DFT results

Formula	Case	Method	Remark	¹⁷O quadrupolar coupling constant C_Q [MHz]
amorphous InGaZnO4	O atom (bonded to 1 In and 2 Zn; 3.42 Å from the defect) at an O vacancy (charge 0; the missing O was bonded to 1 In, 1 Ga and 2 Zn; nearest metals Ga at 1.5 Å, Zn at 1.7 Å, In at 2.3 Å, Zn at 2.6 Å and Zn at 3.3 Å)	HSE06 on r²SCAN geometries	such values missed their lab check; a learned potential made the glass	5.98